IrNiO4(110) slab (I4_1md), d_slab = 6.6 Å
functional: DFT-PBEsol
workfunction: 6.53 eV

Co3Cu(11-20) slab (R-3m), d_slab = 6.1 Å
functional: r²SCAN+rVV10
workfunction: 4.58 eV

VSiTe (P4/nmm), two-dimensional structure, 3L
functional: rMS-RPBEl
workfunction: 4.37 eV

TiTaMo2(001) slab (Cmcm), d_slab = 4.5 Å
functional: HSE12
workfunction: 4.69 eV

SrIrBN(100) slab (P4/nmm), d_slab = 13.1 Å
functional: rMS-RPBEl
workfunction: 3.32 eV

Fe6Co2N, slab cut parallel to the (101) plane, film thickness ~8 Å, plane indexed on the ordered lattice, Ni replacing the outermost Co atoms
functional: DFT-PBEsol
workfunction: 4.91 eV

CrTaC2(110) slab (P4/mmm), d_slab = 6.5 Å
functional: DFT (LDA)
remark: doubtful
workfunction: 4.38 eV

PtNi5 (P4/mmm), (110) surface, 3.6 Å film
functional: DFT (r2SCAN)
workfunction: 5.19 eV

LaRhGe(001) slab (C2/m), d_slab = 10.4 Å
functional: r²SCAN+SOC
workfunction: 2.52 eV

TiVO4 (Pmma), (001) surface, 9.4 Å film
functional: BEEF-vdW
workfunction: 5.16 eV

PdAu2(11-20) slab (R-3m), d_slab = 5.7 Å
functional: hybrid DFT (HSE06)
workfunction: 5.07 eV

Pd2NiTe6 (P-31m), (10-10) surface, 17.9 Å film
functional: SOGGA
workfunction: 4.64 eV

IrNiSn4 (P4/mmm), (101) surface, 3.6 Å film
functional: BEEF-vdW
workfunction: 4.29 eV

ScHfRhCo(110) slab (F-43m), d_slab = 4.5 Å
functional: r²SCAN+SOC
workfunction: 3.82 eV

HfNiSi3 (Cmmm), (100) surface, 7.7 Å film
functional: DFT (r2SCAN)
workfunction: 4.57 eV

Sr2Rh3Sb4(001) slab (Fmmm), d_slab = 19.9 Å
functional: DFT (r2SCAN)
workfunction: 3.59 eV